Compound, Case, Functional, Remark, Bader charge state (average net charge) of newly added H attached to 1 O [e], Average H-O distance for added H with 1 bonded O neighbors [Å]
"fluorinated rutile SnO2(110), with 4.7 terminal F and 4.7 bridging F per nm², after adsorbing 4.7 HF per nm²", 1.29 nm² cell, r²SCAN+rVV10, "a rebuilt layer, which a real surface needn't reach; sensitive to the slab's thickness", 0.68, 0.995